crystal; symmetry; functional; result
Tl3Pb2UTe6; #12; r2SCAN+rVV10; "hole mass 4° off the a-axis 0.93 m_0; hole mass along the b-axis 1.1 m_0; effective hole mass along a direction tilted 4° from the normal to the a–b plane 4.5 m_0"
NaTlCa2Cl8; #10; r2SCAN+rVV10; "hole mass 22° off [101] 2.6 m_0; hole mass along the b-axis 10 m_0; hole mass 19° off [10−1] 11 m_0"
RbYTiS4; #11; r2SCAN+rVV10; "hole mass along the b-axis 0.53 m_0; hole mass 4° off the a-axis 4.7 m_0; effective hole mass along a direction tilted 4° from the normal to the a–b plane 14 m_0"
Li2CuNiF6; #14; r2SCAN+U; effective hole mass along a direction tilted 10° from the normal to the a–b plane 49 m_0
C5H4N2O2; Pnma; r2SCAN+rVV10; "a-axis hole effective mass 1.3 m_0; c-axis hole mass m_h,c 13 m_0; hole mass along the b-axis 34 m_0"
LaTeO4F; #12; r²SCAN; "effective hole mass along a direction tilted 8° from the normal to the a–b plane 4.0 m_0; hole mass 8° off the a-axis 11 m_0; hole mass along the b-axis 42 m_0"
phosphorus(V) sulfide; #2; r2SCAN+rVV10; "effective hole mass along a direction tilted 33° from the normal to the a–b plane 2.2 m_0; m_h* (34° from b) 4.6 m_0; valence-band hole effective mass at an angle of 45° to c 11 m_0"
C15H13N3; P-1; r2SCAN+rVV10; effective mass of holes in the [01−1] direction 16 m_0